DFT results

formula, space group, case, theory, remark, top optical phonon [cm⁻¹]
As2 B1 Ti6, #189, -, DFT-HSE06, without LO-TO splitting, 617
Ga3 Ge3 S2 Sb3 Se1, #157, -, HSE06+D3(BJ), without LO-TO splitting, 313
Ir-Rh compound Ir7Rh2, #162, -, DFT-PBEsol, without LO-TO splitting, 218
Ca-Au-Sn compound CaAu2Sn2, #11, with the lattice vectors of BaAu2Sn2, DFT-r2SCAN, without LO-TO splitting, 151
As2 Au1 Ge1, #12, "+1.5% biaxial strain parallel to (010), zero out-of-plane strain", DFT-r2SCAN, without LO-TO splitting, 255
CrB-type nickel monoboride, -, -, MACE-MPA-0 (machine-learned potential), without LO-TO splitting, 694
BaFe2C2 (barium iron carbide), #139, "+3% biaxial strain parallel to (001), zero out-of-plane strain", DFT-HSE06, without LO-TO splitting, 572
Hf2Nb2CN3, P-3m1, -, SevenNet-0 (machine-learned potential), without LO-TO splitting, 629